C6* (chain) → CCCCC* + C* on Al-terminated Al₃Ta(110), chain-C6: a chain of bare carbon atoms by harmonic transition-state theory on rev-vdW-DF2 (remark: this method missed its lab check on barriers) → log10 of the forward rate constant in s⁻¹ (200 °C) -1.5, log10 of the forward rate constant in s⁻¹ (300 °C) 0.9, log10 of the forward rate constant in s⁻¹ (400 °C) 2.6, log10 of the backward rate constant in s⁻¹ (300 °C, per site at unit coverages) 8.0
reaction Ti(HN(CH3)2)N* → TiN* + HN(CH3)2* on N/Ti-terminated TiN(100) by harmonic transition-state theory on rev-vdW-DF2 (remark: this method missed its lab check on barriers) → log10 of the forward rate constant in s⁻¹ (200 °C) 4.2, log10 of the forward rate constant in s⁻¹ (300 °C) 5.6, log10 of the forward rate constant in s⁻¹ (400 °C) 6.5, log10 of the backward rate constant in s⁻¹ (300 °C, per site at unit coverages) 9.0
reaction Ni(cyclo[C(CHCH3)CHCHCHCH])(EtCp)* → Ni(EtCp)* + cyclo[C(CHCH3)CHCHCHCH]* on Al/Ni-terminated NiAl(110) by harmonic transition-state theory on rev-vdW-DF2 (remark: this method missed its lab check on barriers; no saddle, as the path falls straight to the products) → log10 of the forward rate constant in s⁻¹ (200 °C) 11.2, log10 of the forward rate constant in s⁻¹ (300 °C) 11.5, log10 of the forward rate constant in s⁻¹ (400 °C) 11.8, log10 of the backward rate constant in s⁻¹ (300 °C, per site at unit coverages) 0.9
acac* + H₂O₂* → Hacac* + OOH* on Rh(111), Hacac: acetylacetone (enol), acac: acetylacetonate by harmonic transition-state theory on r2SCAN+rVV10//rev-vdW-DF2 (remark: the same calculation in rev-vdW-DF2 missed its lab check on barriers; the path may rise further; only an estimate, as no saddle converged; the slab's lower magnetic state isn't used) → log10 of the forward rate constant in s⁻¹ (200 °C, per site at unit coverages) 12.8, log10 of the forward rate constant in s⁻¹ (300 °C, per site at unit coverages) 12.7, log10 of the forward rate constant in s⁻¹ (400 °C, per site at unit coverages) 12.6